compound & case & method & remark & In 1s BE shift (initial state only) vs. mean In BE of the defect-free film [eV] & In 1s BE shift (initial state only, same atom, defective minus pristine) [eV] \\
\hline
non-crystalline In-Zn oxide of metal composition In:Zn = 5:1 & In atom (bonded to 5 O; 3.90 Å from the defect) at an O vacancy holding two H (charge 0; as two H on metals; the missing O was bonded to 3 In; nearest metals In at 2.0 Å, In at 2.1 Å, In at 2.2 Å, In at 3.3 Å and Zn at 3.3 Å) & r2SCAN & not checked against measurements; a learned potential made the glass; with the core hole its sign may differ & 0.24 & -0.01 \\